DFT results

Task: estimate the r²SCAN+rVV10 result for SrAg2TeSe [P3m1].
Answer: n-type DOS effective mass 0.15 m0, CB effective density of states at 300 K 1.4e+18 cm⁻³, ΔE to next CB 1.76 eV, hole eff. mass 0.56 m0, hole density-of-states effective mass 1.0 m0 and N_v at 300 K 2.7e+19 cm⁻³

Task: estimate the r²SCAN+rVV10 result for C18H8F6N2 [P21/c].
Answer: n-type DOS effective mass 7.4 m0, CB effective density of states at 300 K 5.1e+20 cm⁻³, ΔE to next CB 0.00 eV, hole eff. mass 1.7 m0, hole density-of-states effective mass 5.2 m0 and N_v at 300 K 3e+20 cm⁻³

Q: What does r²SCAN+U give for Mg30 Nb1 O32 V1 [P4/mmm]?
A: The n-type DOS effective mass is 0.25 m0, the CB effective density of states at 300 K is 3.2e+18 cm⁻³, the energy offset of the next same-spin conduction band is 0.97 eV, the energy separation to the opposite-spin conduction band minimum is 0.05 eV, the hole density-of-states effective mass is 21 m0 and the N_v at 300 K is 2.4e+21 cm⁻³.

Q: What does r²SCAN give for α-CuMoO4 [P-1]?
A: The n-type DOS effective mass is 7.2 m0, the CB effective density of states at 300 K is 4.8e+20 cm⁻³, the energy offset of the next same-spin conduction band is 0.00 eV, the energy separation to the opposite-spin conduction band minimum is 0.17 eV, the hole eff. mass is 18 m0 and the hole density-of-states effective mass is 7.1 m0.

Task: estimate the r²SCAN result for K2 O2 [Cmce].
Answer: n-type DOS effective mass 1.8 m0, CB effective density of states at 300 K 6.2e+19 cm⁻³, ΔE to next CB 1.00 eV, hole eff. mass 8.3 m0, hole density-of-states effective mass 9.3 m0 and N_v at 300 K 7.1e+20 cm⁻³

Task: estimate the r²SCAN+U result for Ba6 Mn5 O16 [Cmce].
Answer: n-type DOS effective mass 16 m0, CB effective density of states at 300 K 1.7e+21 cm⁻³, energy offset of the next same-spin conduction band 0.00 eV, hole eff. mass 5.7 m0, hole density-of-states effective mass 7.4 m0 and N_v at 300 K 5.1e+20 cm⁻³

Task: estimate the r²SCAN result for Ca(BF4)2 [C2/c].
Answer: n-type DOS effective mass 0.71 m0, CB effective density of states at 300 K 1.5e+19 cm⁻³, ΔE to next CB 0.53 eV, hole eff. mass 29 m0, hole density-of-states effective mass 24 m0 and N_v at 300 K 3e+21 cm⁻³

Task: estimate the r²SCAN result for As1 Ir1 Sb1 [P21/c].
Answer: n-type DOS effective mass 1.9 m0, CB effective density of states at 300 K 6.6e+19 cm⁻³, ΔE to next CB 0.00 eV, hole eff. mass 0.32 m0, hole density-of-states effective mass 0.42 m0 and N_v at 300 K 6.8e+18 cm⁻³

Task: estimate the r²SCAN+U result for Ba1 Cs1 Mn1 O4 [Pnma].
Answer: n-type DOS effective mass 4.7 m0, CB effective density of states at 300 K 2.5e+20 cm⁻³, energy offset of the next same-spin conduction band 0.00 eV, energy separation to the opposite-spin conduction band minimum 0.84 eV, hole eff. mass 6.7 m0 and hole density-of-states effective mass 7.3 m0

Q: What does r²SCAN+U+rVV10 give for Al2 Br4 I4 Ti1 [C2/m]?
A: The n-type DOS effective mass is 11 m0, the CB effective density of states at 300 K is 9.1e+20 cm⁻³, the energy offset of the next same-spin conduction band is 0.31 eV, the hole eff. mass is 21 m0, the hole density-of-states effective mass is 11 m0 and the N_v at 300 K is 8.6e+20 cm⁻³.

Task: estimate the r²SCAN result for Ca2ZnAs2 [Ibam].
Answer: n-type DOS effective mass 0.53 m0, CB effective density of states at 300 K 9.7e+18 cm⁻³, ΔE to next CB 0.38 eV, hole eff. mass 0.51 m0, hole density-of-states effective mass 0.59 m0 and N_v at 300 K 1.1e+19 cm⁻³

Q: What does r²SCAN give for Ag3 Cu1 S2 [I41/a]?
A: The n-type DOS effective mass is 0.54 m0, the CB effective density of states at 300 K is 9.9e+18 cm⁻³, the ΔE to next CB is 0.00 eV, the hole eff. mass is 1.3 m0, the hole density-of-states effective mass is 6.3 m0 and the N_v at 300 K is 4e+20 cm⁻³.

Q: What does r²SCAN+U give for Mn3 O8 Te1 [Cmc21]?
A: The n-type DOS effective mass is 7.5 m0, the CB effective density of states at 300 K is 5.2e+20 cm⁻³, the energy offset of the next same-spin conduction band is 0.00 eV, the hole eff. mass is 5.7 m0, the hole density-of-states effective mass is 5.6 m0 and the N_v at 300 K is 3.3e+20 cm⁻³.

Q: What does r²SCAN give for Ce2MnO2Te2 [C2/m]?
A: The n-type DOS effective mass is 1.3 m0, the CB effective density of states at 300 K is 3.8e+19 cm⁻³, the energy offset of the next same-spin conduction band is 0.14 eV, the hole eff. mass is 28 m0, the hole density-of-states effective mass is 17 m0 and the N_v at 300 K is 1.7e+21 cm⁻³.

Task: estimate the r²SCAN+rVV10 result for Ce1 H2 I4 Y1 [P-6m2].
Answer: n-type DOS effective mass 19 m0, CB effective density of states at 300 K 2.1e+21 cm⁻³, energy offset of the next same-spin conduction band 0.00 eV, energy separation to the opposite-spin conduction band minimum 0.67 eV, hole eff. mass 35 m0 and hole density-of-states effective mass 9.1 m0

Task: estimate the r²SCAN result for Ag2 Ba1 F8 Ti1 [P2/m].
Answer: n-type DOS effective mass 6.6 m0, CB effective density of states at 300 K 4.3e+20 cm⁻³, ΔE to next CB 0.07 eV, hole eff. mass 8.8 m0, hole density-of-states effective mass 15 m0 and N_v at 300 K 1.4e+21 cm⁻³